DFT results

r2SCAN gives tetragonal BeNi2Si (beryllium nickel silicide) in No. 123 a calculated band gap of 0.0 eV.
HSE06 gives tetragonal HfTiZr4Si4 (hafnium titanium zirconium silicide) in No. 83 ((001) in-plane biaxial strain of +2%) a calculated band gap of 0.0 eV.
DD-PBE0 predicts that C4H2N10O7 in Pc (at 1.5 GPa) has a calculated band gap of 4.3 eV.
PBEsol0 gives InCuTiCl6 in P312 (remark: doubtful) a calculated band gap of 1.7 eV.
LDA gives cubic Ta-Fe-Cd compound TaFe4Cd in No. 216 a calculated band gap of 0.0 eV.
optB88-vdW gives CoAlF6 in R-3 (on the lattice of IrAlF6) a calculated band gap of 0.0 eV.
HSE06 predicts that TiCrP in P-62m has a calculated band gap of 0.0 eV.
HSE06+D3(BJ) gives monoclinic HfSn2S6 (hafnium tin sulfide) in No. 12 (fixed HfSn2Se6 cell) a calculated band gap of 1.6 eV.
rVV10 gives triclinic C12H12N2Te2 in No. 2 (at 2 gigapascals) a calculated band gap of 0.9 eV.
HSE06 gives hexagonal Ba-Pt-Au-Zn compound Ba4Pt2AuZn in No. 187 (+2.4% biaxial strain in (11-20), no Poisson relaxation) a calculated band gap of 0.0 eV.
LC-ωPBE gives orthorhombic C2Cl4N3P in No. 63 (at 0.5 gigapascals) a calculated band gap of 10.9 eV.
r2SCAN gives ScNiO3 in Pnma (spins alternating (001) planes) a calculated band gap of 0.2 eV.